Computed values

crystal, symmetry, system, theory, remark, result
Mo3Si (trimolybdenum silicide), Pm-3n, Ni interstitial migration, r²SCAN, -, "QTAIM charge of Ni in the ground-state configuration -0.85 e; m_Ni, lowest-energy state 0 μ_B; ΔV_rel (ground state) 16.6 Å^3; minimum Ni-Mo distance in the ground state 2.19 Å; minimum Ni-Si distance in the ground state 2.25 Å"
the gas-phase ligand exchange HfH3F + AlH3 → HfH4 + AlH2F, -, -, PW6B95-D3(BJ)//ωB97X-D3(BJ), not checked against measurements, H(products) − H(reactants) at 298 K 65.6 kJ/mol
bixbyite In2O3, Ia-3, "Au on In's site, on the In site with 6 O neighbours at a mean 2.18 Å, net spin 1 μB at charge +1 and 0 μB at charge 0, in a metastable form at charge 0", HSE, one charge is never the lowest (negative U), E(1+/0) - E_VBM 1.60 eV; E_CBM - E(1+/0) 1.00 eV
a-InGaO (In:Ga = 1:2), -, "In atom (bonded to 5 O at 2.07 to 2.25 Å), defect-free, quenched sample 7", LAK on r2SCAN geometries, "such values missed their lab check, which had only other elements; a learned potential made the glass", QCC C_Q for In-115 -132 MHz
ordered Hf0.5Zr0.5O2, Pc, "Ta atom occupying a Hf lattice site next to a Ga atom occupying a Hf lattice site, polar orthorhombic phase, Hf and Zr in alternate (001) planes, charge -1, spin 1/2, about C1 symmetry, nucleus: Zr with 7 O at 2.03 to 2.29 Å, 3.44 Å from the atom with the most spin", DD-PBE0 on HSE06 geometries, hardly checked against measurements for such a metal; the isotropic part is numerically unsure by about 3 MHz; the isotropic part lacks core polarization, ⁹¹Zr Fermi contact term A_iso -6.94 MHz
NbAl3 (niobium trialuminide), I4/mmm, "Si atom occupying an Al lattice site, the lowest of the inequivalent sites", r²SCAN, -, Bader charge on Si -1.50 e; Si magnetic moment 0 μ_B; Ω_rel -3.6 Å^3; minimum Si-Al distance 2.70 Å; minimum Si-Nb distance 2.83 Å
amorphous In-Ga-Zn oxide (In:Ga:Zn = 1:2:1), -, "O atom (bonded to 2 Ga and 1 Zn; to 2 Ga and 2 Zn without the defect; 2.85 Å from the defect) at interstitial H (charge -1; as a hydroxyl; nearest metals Zn at 2.3 Å, Zn at 2.4 Å, Ga at 2.6 Å, Zn at 2.8 Å and Ga at 3.1 Å)", LAK on r2SCAN geometries, "such values missed their lab check; a learned potential made the glass; metals trap two of the electrons, and in HSE06 such forms are almost never as stable as charge +1", C_Q(¹⁷O) 4.96 MHz
diffusion of the interstitial H along the Σ5 (310)[001] symmetric tilt grain boundary in fluorite NiSi2, -, -, RPBE, not checked against measurements, "migration barrier E_m, [001] direction 0.59 eV; migration barrier E_m, [1-30] direction 0.61 eV; excess migration barrier over bulk for the easiest direction 0.41 eV; migration barrier in the easiest direction minus the bulk's, plus the segregation energy -0.67 eV"
HCOOH* → HCOO* + H* on Ir(211) precovered with 9.1 CO/nm², -, 1.09 nm² cell, harmonic transition-state theory on RPBE//rev-vdW-DF2, "the reactant is unbound in this method, so this means little", "200 °C forward rate constant, log10(k/s⁻¹) 7.4; 300 °C forward rate constant, log10(k/s⁻¹) 8.4; 400 °C forward rate constant, log10(k/s⁻¹) 9.1"
O vacancy with added 2 H near the interface of SiO2 on Si(001) (model 3), -, 0.3 Å into the Si from interface 1, HSE, one site in one model, net spin magnetic moment in charge state 0 0.00 μ_B
gaseous Si(NCO)3, -, name: tris(isocyanato)silicon, binary-encounter-Bethe (BEB) theory on G0W0 levels//ωB97X-D3(BJ), not checked against measurements, electron energy at the peak of the ionisation cross section 89 eV
gaseous CrOCl2, -, name: dichlorooxochromium, binary-encounter-Bethe (BEB) theory on G0W0 levels//ωB97X-D3(BJ), not checked against measurements, Maxwellian electron-impact ionization rate coefficient at T_e = 2 eV 1.6e-16 m³/s; Maxwellian electron-impact ionization rate coefficient at T_e = 3 eV 1.7e-15 m³/s; Maxwellian electron-impact ionization rate coefficient at T_e = 5 eV 1.3e-14 m³/s; Maxwellian electron-impact ionization rate coefficient at T_e = 10 eV 7.2e-14 m³/s
α-Al2O3, R-3c, "Zn on Al's site next to interstitial H, charge +1, spin 1/2, about C1 symmetry, nucleus: Al with 6 O at 1.83 to 2.11 Å, 1.98 Å from the atom with the most spin", HSE, -, ²⁷Al quadrupolar coupling constant 6.00 MHz; nuclear quadrupole coupling asymmetry η 0.43; N↑ − N↓ in the atom's Voronoi cell -0.006 electrons; l = 0 projected spin population in the atom's PAW sphere -0.001 electrons; p-projected spin magnetization within the atom's PAW sphere -0.003 electrons; d-projected spin magnetization within the atom's PAW sphere -0.001 electrons
amorphous In-Ga oxide (In:Ga = 3:1), -, "O atom (bonded to 4 In; 3.98 Å from the defect) at interstitial H (charge +1; as a hydroxyl; nearest metals In at 2.6 Å, Ga at 2.6 Å, Ga at 2.7 Å, In at 2.9 Å and In at 2.9 Å)", LAK on r2SCAN geometries, such values missed their lab check; a learned potential made the glass, C_Q(¹⁷O) 3.06 MHz
the reaction Si3H8* → SiH3SiHSiH3* + H* on Si-terminated TaSi2(10-12) precovered with 11.8 Si per nm², -, 1.53 nm² cell, optB88-vdW//rev-vdW-DF2, not checked against measurements, energy of reaction with all species adsorbed separately -1.17 eV
monoclinic HfO2, P21/c, "La on Hf's site next to a vacancy of O, charge -1, on the O site with 3 Hf at 2.04 to 2.14 Å", r²SCAN, the vacancy's electrons may be shared out unevenly, net atomic charge from Bader analysis for one O atom 3.0 Å from the center of the defect -1.32 e; net atomic charge from Bader analysis for one O atom 3.1 Å from the center of the defect -1.32 e; average net Bader charge of 3 oxygen atoms at a distance of 3.3 Å from the defect centre -1.36 e; net atomic charge from Bader analysis for one O atom 3.4 Å from the center of the defect -1.37 e; net atomic charge from Bader analysis for one O atom 3.9 Å from the center of the defect -1.36 e; net atomic charge from Bader analysis for one Hf atom 4.0 Å from the center of the defect 2.64 e